| crystal | space group | system | method | remark | result | measured |
|---|---|---|---|---|---|---|
| thenardite (sodium sulphate) | - | (001) slab, 9.4 Å thin film | PBE | - | ionization potential (IP) 6.94 eV | - |
| TaWMo2P4 | Amm2 | S substituting for P (next to 3 Mo, 1 Ta and 2 W), 8.33% S | r2SCAN | - | density of states within about 0.4 eV of the Fermi energy 0.440 states/eV per atom | - |
| nickel(II) bromide (NiBr2) | R-3m | 2D form, 2 ML | PBE+D3(BJ) | - | electron affinity χ 5.22 eV | - |
| Hf2CN | R-3m | neutral C-on-N antisite, 28-atom cell, from the pure elements | PET-MAD-S 1.6 (machine-learned potential) | - | E_f 1.60 eV | - |
| rock-salt potassium hydride | - | (110) slab, 4.0 Å thin film | HSE06 | - | calculated minimum vertical band gap 3.644 eV | - |
| Zn3SSe2 | P3m1 | neutral vacant Zn site (next to 1 S and 3 Se), calculated in a cell of 24 atoms | PBE | - | mean radial displacement of the defect's first coordination shell (positive outward) -0.074 Å; max. displacement of host atoms 0.087 Å | - |
| rock-salt NaCl | Fm-3m | (110) surface, 11.9 Å film | LAK | - | calculated minimum vertical band gap 5.147 eV | bulk NaCl (Fm-3m): band gap 8.77 eV (direct) |
| TiGePTe2 | R3m | 2D form, layer number N = 1 | r²SCAN+D3(BJ)-ATM | doubtful | WF 5.21 eV | - |